Simulation summary

4H-CSi, pair made of Si-site Al and a Si antisite on the C site, 4H polytype, charge 0, spin 1/2, on the quasi-cubic site of C and the quasi-cubic site of Si, about C3v symmetry, nucleus: Si with 3 Si at 2.16 to 2.17 Å and 1 Al at 2.36 Å, part of the defect and with the most spin | PBEsol on HSE06 geometries (remark: the isotropic part lacks core polarization) | ²⁹Si isotropic hyperfine coupling constant -120 MHz | ²⁹Si dipolar hyperfine coupling T (A∥ = a_iso + 2T) -52.9 MHz